Calculated properties

When the reaction O-H* + SiF4 → O-SiF3* + HF (first ligand exchange) on α-Al2O3(0001) bearing 15.3 bridging OH per nm² (hydroxylated) (1.37 nm² surface cell) is calculated with r2SCAN+rVV10 (remark: not checked against measurements; includes a rearrangement of the surface), the ΔE_ads of the pre-reaction complex (negative when bound) is -0.90 eV.

We ran r2SCAN+rVV10 on In2 adsorbed on clean wurtzite ZnO(10-10) (most favorable lying-down configuration) and found that its r_min(In-In) within the cluster is 2.92 Å, its shortest distance to a surface O atom is 2.28 Å, its sum of the Bader charges of the cluster atoms is 0.81 e, its Hirshfeld net spin population N↑ − N↓ of the cluster is 0.0 Bohr magnetons and its adhesion energy from a single-point free-cluster reference at the supported geometry (positive if bound) is 3.09 eV.

We ran HSE06 hybrid DFT on an N vacancy near the interface of Si3N4 on the polar faces of GaN (0.8 Å into the GaN from interface 2, the N face, (000-1), of GaN against Si3N4, at a site bonded to 3 Ga + 1 Si) (remark: one site in one model) and found that its total spin magnetization in charge state -2 is 1 Bohr magnetons, its shortest distance between neighboring atoms across the vacancy, Si-Ga, charge state -2 is 2.44 Å and its maximum on-site spin moment from Hirshfeld partitioning, on Ga, charge state -2 is 0.21 Bohr magnetons.

We ran LDA on r2SCAN+rVV10 geometries on a ferroelectric o-phase (Pca21) Hf0.5Zr0.5O2 (001) layer between two grounded W (110) contacts (8 cation planes thick, ordered alloy, bcc W strained to fit the film, single domain, polarization counted from cubic fluorite, with Ga in place of all the outermost cations and 1/2 O removed for each outermost cation at its top interface, polarized away from the top interface) (remark: not checked against measurements; an interface reacted) and found that its out-of-plane electric field E_film (negative if opposed to the polarization P) is -4.7 MV/cm.

When an O atom (bonded to 4 Zn; 3.71 Å from the defect) at interstitial H (charge +1; as a hydroxyl; nearest metals Zn at 2.3 Å, Zn at 2.3 Å, Zn at 2.5 Å, Zn at 2.6 Å and Zn at 2.6 Å) in non-crystalline Ga-Zn oxide of metal composition Ga:Zn = 1:5 is calculated with HSE06 on r2SCAN geometries (remark: such values missed their lab check; a learned potential made the glass; the sign means little, as η is near 1), the ¹⁷O quadrupolar coupling constant C_Q is -1.60 MHz.

We ran r2SCAN on HSE06 geometries on the Al–Ga complex (Al_Zr–Ga_Hf) in HZO (Pc, No. 7) (polar orthorhombic phase, Hf and Zr in alternate (001) planes, charge -1, spin 1/2, about C1 symmetry, nucleus: Ga with 5 O at 1.92 to 2.12 Å, part of the defect, 2.31 Å from the atom with the most spin) (remark: this charge is never the stable one; the isotropic part lacks core polarization; in a test radical the isotropic part was over 25% off the all-electron value) and found that its Fermi contact term for ⁶⁹Ga is -23.4 MHz and its dipolar hyperfine coupling T(⁶⁹Ga) (A∥ = A_iso + 2T) is -0.25 MHz.

We ran rev-vdW-DF2//r2SCAN+rVV10 on the reaction 1/2 F2(g) → F(surface) on bare Ru(10-10) following fluorine adsorption, 26.2 × 10¹⁴ cm⁻² F added (surface unit cell of 0.92 nm²) (remark: r2SCAN+rVV10 missed its lab check; a rebuilt layer, which a real surface needn't reach; its electronic state is in doubt; r2SCAN+rVV10's magnetism here may be an artefact) and found that its average reaction energy from zero to this coverage is -2.42 eV and its incremental reaction energy, averaged from 17.4 per nm² up to this coverage is -1.76 eV.

When a Ga atom (bonded to 4 O; 3.23 Å from the defect) at an O vacancy (charge +2; the missing O was bonded to 2 Ga and 1 Zn; nearest metals Ga at 2.0 Å, Zn at 2.1 Å, Zn at 2.7 Å, Ga at 3.2 Å and Ga at 3.2 Å) in amorphous In-Ga-Zn oxide (In:Ga:Zn = 2:3:1) is calculated with r2SCAN meta-GGA (remark: not checked against measurements; a learned potential made the glass; includes a lasting rearrangement of the glass; without the cell's charged background, about 0.2 eV higher per unit of positive charge; with the core hole its sign may differ), the initial-state gallium 1s core-electron binding energy minus its mean value in the film without defects is 0.49 eV and the initial-state Ga 1s core-level binding energy shift relative to the same atom in the defect-free structure is 0.26 eV.